Computed values

According to DFT (r2SCAN), the H_i–Nb_W center in 2H-tungsten disulfide (2H polytype, at the measured lattice, charge 0) (remark: such values missed their lab check, which had only other elements) has an initial-state contribution to the S 2p XPS binding-energy shift from the pristine crystal, averaged over 4 atoms 2.3 Å from the defect centre of -0.18 eV, an initial-state contribution to the W 4f XPS binding-energy shift from the pristine crystal, averaged over 2 atoms 2.4 Å from the defect centre of 0.33 eV, a S 2p BE(defective) − BE(pristine), initial state only, 2-atom mean for the lower-valued of 2 kinds of site at 3.2 Å from the defect centre of -0.27 eV, an average initial-state S 2p core-level shift (CLS, binding-energy scale) from pristine bulk for 2 atoms in the shell 3.2 Å from the defect center, higher in value of the shell's 2 environments of 0.14 eV, an initial-state contribution to the W 4f XPS binding-energy shift from the pristine crystal, averaged over 2 atoms 3.3 Å from the defect centre of -0.05 eV and an initial-state contribution to the W 4f XPS binding-energy shift from the pristine crystal, averaged over 2 atoms 4.0 Å from the defect centre of -0.11 eV.